Computed values

crystal  space group  system  functional  remark  result
MgCu5  -  (110) film, about 10 Å thick ({311} on the underlying cubic axes), with Pd for the outermost Cu  DFT (PBEsol)  doubtful  density of states within about 0.2 eV of the Fermi level 0.358 states/eV per atom
KAgC2  P4/mmm, #123  -  r²SCAN+rVV10  -  computed band gap 2.4 eV
CrPt4  I4/m, #87  -  HSE06 hybrid DFT  -  density of states within about 0.4 eV of the Fermi level 0.640 states/eV per atom; spin polarisation near the Fermi level 25.06 %; largest spin moment on one atom 3.573 μB
MgCd3SeTe3  P3m1  neutral Te-on-Cd antisite (next to 1 Se and 3 Te), 32-atom cell, from the pure elements  HSE06 hybrid DFT  doubtful: it includes the strain energy of another functional's geometry  formation energy 2.7 eV
Al2WO6(11-20)  P-31m, #162  thickness t = 9.5 Å  DFT-LDA  -  ionization potential 7.8 eV
gallium-III(110)  -  thickness t = 14.0 Å  MVS  doubtful  density of states within about 0.2 eV of the Fermi level 0.400 states/eV per atom
Ti2IrSi2  C2/m, #12  Mn substitutional on Ir, 1/6 substitution  r2SCAN meta-GGA  -  substitution energy 1.4 eV
KCd2F5  Immm  (100) surface, 3.5 Å film  r²SCAN+D3(BJ)-ATM  -  surface energy 0.5 J/m²
L12 MnNi3  Pm-3m, #221  Si substitutional on Ni, 1/24 substitution  r2SCAN meta-GGA  doubtful  net spin moment of the cell 42.65 μB
In6Sn7  R-3m, #166  -  DFT (PBEsol)  -  volume 28 Å³ per atom
Sc4Se3S  Cmmm  neutral Se vacancy (site 2 of 2), 32-atom cell, from the pure elements  MS-B86bl  doubtful: it includes the strain energy of another functional's geometry  formation energy 3.4 eV
Ca2ScO3(001)  Immm, #71  thickness t = 14.8 Å  r2SCAN meta-GGA  -  mean distance to the nearest neighbour 2.252 Å; distance between the film's outermost nuclei 13.62 Å; shortest distance between two atoms 2.028 Å
Si3Ge2Sn  Pm  -  GAM  -  computed gap between filled and empty levels 0.133 eV
Ta4AlB10  P6/mmm  Nb substituting for Ta (site 1 of 2), 25% Nb  DFT (PBEsol)  -  density of states within about 0.4 eV of the Fermi level 0.257 states/eV per atom
Cu3SbSe4  I-42m  -  DFT (PBEsol)  -  density of states within about 0.4 eV of the Fermi level 0.390 states/eV per atom
ZrIn2Al  I4/mmm, #139  -  PET-OMat-S (machine-learned potential)  without LO-TO splitting  highest zone-center phonon frequency 258 cm⁻¹